| crystal | case | theory | remark | segregation energy at the most stable site, relative to a substitutional site in bulk Al (negative = favorable segregation) [eV] |
|---|---|---|---|---|
| Ti at the Σ3 (112)[1-10] symmetric tilt grain boundary in fcc Al | one solute atom per 0.78 nm² | DFT (r2SCAN) | this method missed its lab check; may depend on the cell's size | -0.19 |